Calculated properties

InGaZnO4 (amorphous), In atom (bonded to 5 O at 2.08 to 2.28 Å), defect-free, quenched sample 5 by r2SCAN with semicore states (remark: such values missed their lab check, which had only other elements; a learned potential made the glass) -> C_Q(¹¹⁵In) 131 MHz